We ran PBEsol ΔSCF on r2SCAN+rVV10 geometries on an O atom (bonded to C; accepting an H bond from O) of intact adsorbed RuCpEt(CO)2 on hydroxylated m-ZrO2(-111) slab with 4.5 bridge-bonded OH per nm² of surface (coverage 0.75 per nm²) (remark: its lab check passed, but had no case like this) and found that its O 1s BE (vs. E_vac of the adsorbate-free surface, one-point calibration to experiment) is 538.48 eV and its ΔBE(O 1s) vs. the substrate peak is 3.65 eV.
When a surface O atom (bonded to Si, and to Hf of the adsorbate; 0.1 Å above the adsorbate-free surface's top heavy atom) beside the adsorbed product of the step HfCl4 → HfCl3* + Cl* on α-quartz SiO2(0001) with Si–O–Si bridges closing the surface and no hydroxyls (coverage 0.70 per nm²) is calculated with PBEsol ΔSCF on r2SCAN+rVV10 geometries (remark: its lab check passed, but had no case like this; the product may have lower forms), the O 1s BE (vs. E_vac of the adsorbate-free surface, one-point calibration to experiment) is 536.85 eV and the ΔBE(O 1s) vs. the substrate peak is -1.44 eV.
We ran HSE06 ΔSCF on r2SCAN+rVV10 geometries on a surface O atom (bonded to 2 Hf, and to C of the adsorbate; 0.9 Å below the adsorbate-free surface's top heavy atom) beside intact adsorbed CF2 on hydroxylated monoclinic HfO2(-111), with 2.3 terminal OH and 2.3 bridging OH per nm² (coverage 0.76 per nm²) (remark: its lab check passed, but had no case like this; at best metastable, as a reacted form is lower; a bond of the surface opens) and found that its O 1s BE (vs. E_vac of the adsorbate-free surface, one-point calibration to experiment) is 536.88 eV and its ΔBE(O 1s) vs. the substrate peak is 1.68 eV.
When a surface O atom (bonded to H and 3 Zn; level with the adsorbate-free surface's top heavy atom) beside the adsorbed product of the step N2H4 → NHNH2* + H* (N2H4 dissociates at a bond to H) on pristine wurtzite ZnO(10-10) (coverage 0.75 per nm²) is calculated with r2SCAN ΔSCF on r2SCAN+rVV10 geometries (remark: the product may have lower forms), the O 1s BE (vs. E_vac of the adsorbate-free surface, one-point calibration to experiment) is 537.28 eV, the ΔBE(O 1s) vs. the substrate peak is 1.81 eV, the O 1s core-level shift excluding final-state screening, relative to the same line of the substrate is 0.73 eV and the screening component of the substrate-referenced oxygen 1s binding-energy shift is 1.08 eV.
We ran HSE06 ΔSCF on r2SCAN+rVV10 geometries on a surface O atom (bonded to 2 Al, and to Si of the adsorbate; 0.3 Å above the adsorbate-free surface's top heavy atom) beside reacted SiMe3Cl (split into C3H9Si (on O) and Cl (on Al)) on bare, unpassivated (1-102) surface of the α polymorph of Al2O3 (coverage 0.82 per nm²) (remark: its lab check passed, but had no case like this; other products may be lower) and found that its O 1s BE (vs. E_vac of the adsorbate-free surface, one-point calibration to experiment) is 537.05 eV and its ΔBE(O 1s) vs. the substrate peak is 1.14 eV.